Simulation summary

crystal & symmetry & system & theory & remark & result \\
\hline
tetragonal Al$_4$Co$_5$Ge & P4/mmm & - & PBEsol+DMFT & - & maximum long-time d-shell magnetic moment in the paramagnetic phase 0.284 μ_B; maximum short-time (τ = 0) d-shell moment 1.340 μ_B; quasiparticle mass enhancement 1/Z 1.484 \\
tetragonal ZnPdV$_4$ & P4/mmm & - & PBEsol+DMFT & - & maximum long-time d-shell magnetic moment in the paramagnetic phase 0.380 μ_B; maximum short-time (τ = 0) d-shell moment 1.954 μ_B; quasiparticle mass enhancement 1/Z 1.371 \\
Sc2NiAg & P4/mmm & - & PBEsol+DMFT & - & maximum long-time d-shell magnetic moment in the paramagnetic phase 0.058 μ_B; maximum short-time (τ = 0) d-shell moment 1.028 μ_B; quasiparticle mass enhancement 1/Z 1.084 \\
orthorhombic Nb$_2$Zr$_2$CO$_3$ & Cmmm & on the lattice of Zr2Nb2CN3 & PBEsol+DMFT & - & maximum long-time d-shell magnetic moment in the paramagnetic phase 0.185 μ_B; maximum short-time (τ = 0) d-shell moment 1.607 μ_B; quasiparticle mass enhancement 1/Z 1.140 \\
hexagonal VTiB$_4$ & P6/mmm & 1 + 1 superlattice & PBEsol+DMFT & - & maximum long-time d-shell magnetic moment in the paramagnetic phase 0.146 μ_B; maximum short-time (τ = 0) d-shell moment 1.771 μ_B; quasiparticle mass enhancement 1/Z 1.159 \\
tetrataenite (FeNi) & - & +1.5% biaxial strain in the (110) plane & PBEsol+DMFT & - & maximum long-time d-shell magnetic moment in the paramagnetic phase 2.243 μ_B; maximum short-time (τ = 0) d-shell moment 2.591 μ_B \\
tetragonal InRu$_3$Sc$_4$ & P4/mmm & - & PBEsol+DMFT & - & maximum long-time d-shell magnetic moment in the paramagnetic phase 0.081 μ_B; maximum short-time (τ = 0) d-shell moment 1.456 μ_B; quasiparticle mass enhancement 1/Z 1.062 \\
TaMoSi2P2 & P4mm & - & PBEsol+DMFT & - & maximum long-time d-shell magnetic moment in the paramagnetic phase 0.122 μ_B; maximum short-time (τ = 0) d-shell moment 1.716 μ_B; quasiparticle mass enhancement 1/Z 1.062 \\
RhCu2Zn4 & I4/mmm & - & PBEsol+DMFT & - & maximum long-time d-shell magnetic moment in the paramagnetic phase 0.041 μ_B; maximum short-time (τ = 0) d-shell moment 1.031 μ_B; quasiparticle mass enhancement 1/Z 1.030 \\
tetragonal Fe$_2$BaSb$_2$ & I4/mmm & - & PBEsol+DMFT & not the ground state & maximum long-time d-shell magnetic moment in the paramagnetic phase 1.757 μ_B; maximum short-time (τ = 0) d-shell moment 2.295 μ_B; quasiparticle mass enhancement 1/Z 3.732 \\
rhombohedral NbBSe & R$\bar{3}$m & +0.75% uniaxial strain along [1-100] & PBEsol+DMFT & - & maximum long-time d-shell magnetic moment in the paramagnetic phase 0.090 μ_B; maximum short-time (τ = 0) d-shell moment 1.681 μ_B; quasiparticle mass enhancement 1/Z 1.056 \\
rhombohedral Zn$_3$RuCa$_2$ & R$\bar{3}$m & - & PBEsol+DMFT & - & maximum long-time d-shell magnetic moment in the paramagnetic phase 0.055 μ_B; maximum short-time (τ = 0) d-shell moment 1.325 μ_B; quasiparticle mass enhancement 1/Z 1.054 \\